Q: What does collision-limit rate theory on ωB97M-V//ωB97X-D3(BJ) give for the gas-phase protolysis Cu(iPr-amd) + H2O2 → Cu(OOH) + HiPr-amd (HiPr-amd: N,N'-diisopropylacetamidine, iPr-amd: N,N'-diisopropylacetamidinate) (remark: this method missed its lab check on rates; no saddle was found, and the real rate may be far lower; the pair may be trapped as a complex)?
A: The upper bound on log10 k_HPL at 100 °C (k in cm³/molecule/s) is -14.3, the upper bound on log10 k_HPL at 200 °C (k in cm³/molecule/s) is -12.9, the upper bound on log10 k_HPL at 300 °C (k in cm³/molecule/s) is -11.9 and the upper bound on log10 k_HPL at 400 °C (k in cm³/molecule/s) is -11.3.

Q: What does collision theory for hard spheres 5 Å across give for Hf(N(CH3)2)4 + HCOOH → Hf(N(CH3)2)3(HCOO) + HN(CH3)2 (gas phase) (remark: not checked against measurements; no saddle was found, and the real rate may be far lower)?
A: The upper bound on log10 k_HPL at 100 °C (k in cm³/molecule/s) is -9.5, the upper bound on log10 k_HPL at 200 °C (k in cm³/molecule/s) is -9.4, the upper bound on log10 k_HPL at 300 °C (k in cm³/molecule/s) is -9.4 and the upper bound on log10 k_HPL at 400 °C (k in cm³/molecule/s) is -9.3.

Task: estimate the collision-limit rate theory on PW6B95-D3(BJ)//ωB97X-D3(BJ) result for the gas-phase ligand exchange ScCp2Cl + Si2H6 → ScHCp2 + SiH3SiH2Cl (remark: not checked against measurements; no saddle was found, and the real rate may be far lower).
Answer: upper bound on log10 k_HPL at 100 °C (k in cm³/molecule/s) -27.6, upper bound on log10 k_HPL at 200 °C (k in cm³/molecule/s) -23.6, upper bound on log10 k_HPL at 300 °C (k in cm³/molecule/s) -20.9 and upper bound on log10 k_HPL at 400 °C (k in cm³/molecule/s) -19.1

Q: What does collision theory for hard spheres 5 Å across give for the gas-phase formation of In(CH3)3 and Al(CH3)2F from In(CH3)2F and Al(CH3)3 via ligand exchange (remark: not checked against measurements; no saddle was found, and the real rate may be far lower)?
A: The upper bound on log10 k_HPL at 100 °C (k in cm³/molecule/s) is -9.5, the upper bound on log10 k_HPL at 200 °C (k in cm³/molecule/s) is -9.5, the upper bound on log10 k_HPL at 300 °C (k in cm³/molecule/s) is -9.4 and the upper bound on log10 k_HPL at 400 °C (k in cm³/molecule/s) is -9.4.